DFT results

Formula  Symmetry  Method  Remark  Energy of mixing ΔE<sub>mix</sub> (reference states: Al<sub>5</sub>InP<sub>6</sub> and Al<sub>5</sub>InAs<sub>6</sub>, both in space group Cm) [meV/atom]
Al<sub>5</sub>InAs<sub>5</sub>P  Cm, No. 8  DFT-PBE  doubtful: it includes the strain energy of another functional's geometry  0.521